compound & symmetry & case & functional & shortest interatomic distance from Ta in the bulk crystal (charge state +1) [angstrom] & q_Löwdin(Ta), bulk, defect charge +1 [e] \\
\hline
cubic CSi & No. 216 & Ta_Si at the Si core of the 90° Shockley partial dislocation, Burgers vector 1/6⟨112⟩, line along ⟨110⟩, glide plane (111), core structure: glide set, with the double-period reconstruction, one defect per 12.3 Å of line & r2SCAN & 2.02 & 1.25 \\